According to PET-MAD-S 1.6 (machine-learned potential), CuCdAlTe3 (Cm) has a bulk elastic modulus of 47 GPa. At the PET-OMat-S+D3(BJ) (machine-learned potential) level, monoclinic BeCd$_2$SSe$_2$ (Cm) shows a bulk elastic modulus of 61 GPa. According to MACE-MPA-0 (machine-learned potential), Co3Pd2Si5 (C2/m) has a bulk elastic modulus of 159 GPa. According to PET-OMAD-S+D3(BJ) (machine-learned potential), chalcopyrite LiInTe2 (I-42d) has a bulk elastic modulus of 29 GPa. At the EAM (force field) level, MgAu5Ag2 (I4/mmm) shows a bulk elastic modulus of 134 GPa. According to r2SCAN, monoclinic Cu$_2$CdGeS$_3$Se (Cm) has a bulk elastic modulus of 74 GPa. According to PBEsol, tetragonal rubidium lithium copper selenide (RbLiCuSe$_2$) (I-4m2) has a bulk elastic modulus of 31 GPa. According to MACE-MPA-0 (machine-learned potential), orthorhombic cobalt gallium boride (Co$_3$Ga$_2$B$_2$) (Cmmm) has a bulk elastic modulus of 191 GPa. According to PET-OMAD-S (machine-learned potential), trigonal GaAl$_4$BSb$_6$ (P3m1) has a bulk elastic modulus of 54 GPa. According to rVV10, monoclinic C$_{18}$Cl$_{12}$ (C2/c) has a bulk elastic modulus of 10 GPa. According to PET-OMat-S (machine-learned potential), tetragonal nickel antimonide (Ni$_3$Sb) (I4/mmm) has a bulk elastic modulus of 165 GPa. According to PBEsol, cubic cesium thallium aluminum chloride (Cs$_2$TlAlCl$_6$) (Fm-3m) has a bulk elastic modulus of 23 GPa. According to PET-MAD-S 1.6 (machine-learned potential), orthorhombic ordered Ga$_{0.75}$Al$_{0.25}$P$_{0.75}$As$_{0.25}$ (Pmm2) has a bulk elastic modulus of 75 GPa. At the PET-OMat-S (machine-learned potential) level, hexagonal Nb$_2$Ir$_3$Co$_3$ intermetallic (P-6m2) shows a bulk elastic modulus of 251 GPa. At the PBEsol level, trigonal CoCu$_2$In$_3$ intermetallic (P-3m1) shows a bulk elastic modulus of 117 GPa. According to r2SCAN, tetragonal hafnium tantalum germanide (HfTaGe) (I4/mmm) has a bulk elastic modulus of 167 GPa.